{"formula": "rhombohedral Pb₂Rh₃S₂", "sg": "#166", "xc": "GGA-PBE", "theoretical band gap [eV]": 0.00}
{"formula": "hexagonal MoS₂Se₂V", "sg": "#187", "xc": "optB88-vdW", "net magnetization [μB per atom]": 0.12}